DFT results

The ligand transfer F* + SOCl2 → Cl* + SOFCl, which hands Cl to a top Sc atom (originally bonded to 5 F) on fivefold-coordinated site on ScF3(100) (1.62 nm² cell) was studied in r²SCAN+rVV10, where its length of the newly formed Cl-Sc bond in the product equals 2.66 Å.